First-principles data

We ran binary-encounter-Bethe (BEB) theory on Hartree-Fock orbitals with an ωB97M-V threshold on gaseous MoOF (name: fluorooxomolybdenum) (remark: not checked against measurements; Hartree-Fock's electronic state may differ from DFT's) and found that its electron-impact ionization rate coefficient (Maxwellian electrons, kT = 2 eV) is 1.9e-16 m³/s, its electron-impact ionization rate coefficient (Maxwellian electrons, kT = 3 eV) is 1.3e-15 m³/s, its electron-impact ionization rate coefficient (Maxwellian electrons, kT = 5 eV) is 7.8e-15 m³/s and its electron-impact ionization rate coefficient (Maxwellian electrons, kT = 10 eV) is 4e-14 m³/s.

When gaseous BMe(OEt) (name: ethoxo(methyl)boron) is calculated with binary-encounter-Bethe (BEB) theory on Hartree-Fock orbitals with an ωB97M-V threshold (remark: not checked against measurements), the electron-impact ionization rate coefficient (Maxwellian electrons, kT = 2 eV) is 4.9e-16 m³/s, the electron-impact ionization rate coefficient (Maxwellian electrons, kT = 3 eV) is 2.7e-15 m³/s, the electron-impact ionization rate coefficient (Maxwellian electrons, kT = 5 eV) is 1.5e-14 m³/s and the electron-impact ionization rate coefficient (Maxwellian electrons, kT = 10 eV) is 7.6e-14 m³/s.

When gaseous AgCp (name: (cyclopentadienyl)silver) is calculated with binary-encounter-Bethe (BEB) theory on Hartree-Fock orbitals with an ωB97M-V threshold (remark: not checked against measurements; Hartree-Fock's electronic state may differ from DFT's), the electron-impact ionization rate coefficient (Maxwellian electrons, kT = 2 eV) is 1.5e-15 m³/s, the electron-impact ionization rate coefficient (Maxwellian electrons, kT = 3 eV) is 7.4e-15 m³/s, the electron-impact ionization rate coefficient (Maxwellian electrons, kT = 5 eV) is 3.3e-14 m³/s and the electron-impact ionization rate coefficient (Maxwellian electrons, kT = 10 eV) is 1.4e-13 m³/s.

We ran binary-encounter-Bethe (BEB) theory on Hartree-Fock orbitals with an ωB97M-V threshold on gaseous SnMe3(OCH2CF3) (name: trimethyl(2,2,2-trifluoroethoxo)tin) (remark: not checked against measurements) and found that its electron-impact ionization rate coefficient (Maxwellian electrons, kT = 2 eV) is 2.8e-16 m³/s, its electron-impact ionization rate coefficient (Maxwellian electrons, kT = 3 eV) is 2.5e-15 m³/s, its electron-impact ionization rate coefficient (Maxwellian electrons, kT = 5 eV) is 1.9e-14 m³/s and its electron-impact ionization rate coefficient (Maxwellian electrons, kT = 10 eV) is 1.1e-13 m³/s.

We ran binary-encounter-Bethe (BEB) theory on Hartree-Fock orbitals with an ωB97M-V threshold on gaseous IrOF4 (name: tetrafluorooxoiridium) (remark: not checked against measurements; its ionization threshold is unsure; Hartree-Fock's electronic state may differ from DFT's) and found that its electron-impact ionization rate coefficient (Maxwellian electrons, kT = 2 eV) is 1.6e-17 m³/s, its electron-impact ionization rate coefficient (Maxwellian electrons, kT = 3 eV) is 2.7e-16 m³/s, its electron-impact ionization rate coefficient (Maxwellian electrons, kT = 5 eV) is 3.3e-15 m³/s and its electron-impact ionization rate coefficient (Maxwellian electrons, kT = 10 eV) is 3e-14 m³/s.

When gaseous Mo(OMe)3 (name: trimethoxomolybdenum) is calculated with binary-encounter-Bethe (BEB) theory on Hartree-Fock orbitals with an ωB97M-V threshold (remark: not checked against measurements; Hartree-Fock's electronic state may differ from DFT's), the electron-impact ionization rate coefficient (Maxwellian electrons, kT = 2 eV) is 4.1e-16 m³/s, the electron-impact ionization rate coefficient (Maxwellian electrons, kT = 3 eV) is 3e-15 m³/s, the electron-impact ionization rate coefficient (Maxwellian electrons, kT = 5 eV) is 1.9e-14 m³/s and the electron-impact ionization rate coefficient (Maxwellian electrons, kT = 10 eV) is 1.1e-13 m³/s.

When gaseous Zr(NH2)(NMe2)2 (name: amidobis(dimethylamido)zirconium) is calculated with binary-encounter-Bethe (BEB) theory on Hartree-Fock orbitals with an ωB97M-V threshold (remark: not checked against measurements; Hartree-Fock's electronic state may differ from DFT's), the electron-impact ionization rate coefficient (Maxwellian electrons, kT = 2 eV) is 2.3e-15 m³/s, the electron-impact ionization rate coefficient (Maxwellian electrons, kT = 3 eV) is 9.7e-15 m³/s, the electron-impact ionization rate coefficient (Maxwellian electrons, kT = 5 eV) is 4.2e-14 m³/s and the electron-impact ionization rate coefficient (Maxwellian electrons, kT = 10 eV) is 1.8e-13 m³/s.

We ran binary-encounter-Bethe (BEB) theory on Hartree-Fock orbitals with an ωB97M-V threshold on gaseous GeF(NH2)3 (name: triaminofluorogermane) (remark: not checked against measurements) and found that its electron-impact ionization rate coefficient (Maxwellian electrons, kT = 2 eV) is 2.5e-16 m³/s, its electron-impact ionization rate coefficient (Maxwellian electrons, kT = 3 eV) is 2e-15 m³/s, its electron-impact ionization rate coefficient (Maxwellian electrons, kT = 5 eV) is 1.3e-14 m³/s and its electron-impact ionization rate coefficient (Maxwellian electrons, kT = 10 eV) is 7.1e-14 m³/s.